r2SCAN+rVV10 run on SiPh(OMe)3 adsorbed on dried amorphous SiO2, with strained, exposed Si and 1.4 free OH per nm², intact molecule, surface coverage 0.69 nm^-2 (remark: this method missed its lab check; one small patch, and a learned potential made the glass; the surface is metastable, as it has a lower form; at best metastable, as a reacted form is lower in r2SCAN+rVV10) finished: adsorption energy (negative if bound) = -1.79 eV